First-principles data

When the lanthanum germanide LaGe5 (#71) is calculated with r²SCAN, the volume per atom is 21.2 Å^3/atom.
When the 121Sb Mössbauer spectrum of Sr2Pd4ZnSb3 (P-4m2) is calculated with r²SCAN, the mean IS (vs. InSb) is 1.39 mm/s.